{"compound": "diffusion of the pair of substitutional Ti and a vacancy on Ni sites along the Σ7 (321)[-111] symmetric tilt grain boundary in CsCl-type NiAl", "method": "GGA-PBEsol", "remark": "not checked against measurements", "E_seg relative to the same defect in bulk NiAl (negative = bound) [eV]": -1.11}